Calculated properties

With harmonic transition-state theory on r2SCAN+rVV10//rev-vdW-DF2, we obtain for the surface reaction BHOC(CH₃)(CHC(CH₃)(O))_ads → acac_ads + BH_ads on Ru(0001) (acac: acetylacetonate) (remark: the same calculation in rev-vdW-DF2 missed its lab check on barriers) a log10 of the rate constant of the forward reaction in s⁻¹ at 200 °C of 0.4, a log10 of the rate constant of the forward reaction in s⁻¹ at 300 °C of 2.6, a log10 of the rate constant of the forward reaction in s⁻¹ at 400 °C of 4.2 and a log10 of the reverse reaction rate per site in s⁻¹ at unit coverages and 300 °C of 7.7.